Computed values

Formula	Case	Method	Remark	⁶⁷Zn quadrupolar coupling constant C_Q [MHz]
InGaZnO4 (amorphous)	Zn atom (bonded to 3 O and 1 H; to 5 O without the defect; 1.77 Å from the defect) at an O vacancy holding one H (charge -1; as H on metal; the missing O was bonded to 1 In, 1 Ga and 2 Zn; nearest metals Zn at 1.9 Å, Zn at 2.1 Å, In at 2.7 Å, Ga at 2.7 Å and Zn at 3.1 Å)	LAK on r²SCAN geometries	such values missed their lab check; a learned potential made the glass; metals trap two of the electrons, and in HSE06 such forms are almost never as stable as charge +1	-31.2